Computed values

crystal; symmetry; system; functional; average DOS within approximately ±0.4 eV of the Fermi level [states/eV per atom]
TaWAs2; Pmm2, no. 25; Nb-for-Ta substitution, doped with 25% niobium; DFT (r2SCAN); 0.390